RPBE on rescaled rev-vdW-DF2 geometries run on Pd(100) with one Pd atom 1.9 Å below the surface replaced by Zn (remark: the same calculation in rev-vdW-DF2 missed its lab check on pure metals) finished: substitution energy of Zn for Pd relative to bulk Zn and bulk Pd = -1.52 eV, solute segregation energy (zero at the corresponding site 3.9 Å deep, negative where this site is more stable) = -0.05 eV
rev-vdW-DF2 run on substitutional W at the Al site 4.2 Å below the Al/Ni-terminated NiAl(110) surface (remark: this method missed its lab check on pure metals) finished: substitution energy of W for Al relative to bulk W and bulk Al = 2.38 eV
rev-vdW-DF2 run on stepped Ru(10-15) with one Ru atom at a depth of 3.9 Å replaced by Sn (remark: this method missed its lab check on pure metals) finished: substitution energy E_sub (Sn from solid α-Sn, Ru to solid Ru) = 0.67 eV
r2SCAN+rVV10 on rescaled rev-vdW-DF2 geometries run on substitutional N at the Ni site 1.6 Å below the Ni/Si-terminated NiSi(010) surface, axis convention b < a < c, N relaxes away from the substitutional site (remark: the same calculation in rev-vdW-DF2 missed its lab check on pure metals) finished: substitution energy of N for Ni (N referenced to gas-phase NH3 minus 3/2 H2, Ni to ferromagnetic bulk Ni) = 1.10 eV, solute segregation energy (zero at the corresponding site 5.0 Å deep, negative where this site is more stable) = -1.84 eV
RPBE on rescaled rev-vdW-DF2 geometries run on Zn in place of one Co atom 4.0 Å below the ferromagnetic Co(0001) surface (remark: the same calculation in rev-vdW-DF2 missed its lab check on pure metals) finished: Zn-for-Co substitutional energy E_subst (reference states: pure solid Zn, pure ferromagnetic solid Co) = 0.21 eV
RPBE on rescaled rev-vdW-DF2 geometries run on single Cl-for-Si substitution 2.3 Å deep in the Mo/Si-terminated (110) slab of tetragonal MoSi2 (remark: the same calculation in rev-vdW-DF2 missed its lab check on pure metals) finished: substitution energy of Cl for Si (Cl referenced to gas-phase HCl minus ½ H2, Si to solid Si) = 4.26 eV, solute segregation energy (zero at the corresponding site 4.5 Å deep, negative where this site is more stable) = -0.27 eV
BEEF-vdW on rescaled rev-vdW-DF2 geometries run on one Br-for-Si substitution 0.5 Å deep in tetragonal WSi2(112) with Si termination, Br does not stay on-site when relaxed (remark: the same calculation in rev-vdW-DF2 missed its lab check on pure metals) finished: substitution energy of Br for Si (Br referenced to gas-phase HBr minus ½ H2, Si to solid Si) = -0.44 eV, solute segregation energy (zero at the corresponding site 4.4 Å deep, negative where this site is more stable) = -4.85 eV
r2SCAN run on Mo on Ir's site in amorphous Ir45Ta55, mean over sites (remark: not checked against measurements; a learned potential made the glass; only 2 sites gave a value) finished: ΔE_sub, reference: bulk Mo, bulk Ir = 1.26 eV